Simulation summary

| crystal | symmetry | functional | lattice constant a [Å] | lattice parameter b [Å] | c lattice constant [Å] | mass per unit volume [g/cm³] | nearest-neighbor distance averaged over all atoms [Å] | average distance from Se to its 6 nearest neighbors [Å] |
|---|---|---|---|---|---|---|---|---|
| InNaSe2 | C2/m, #12 | DFT-PBEsol | 6.878 | 3.975 | 7.334 | 5.157 | 2.822 | 2.885 |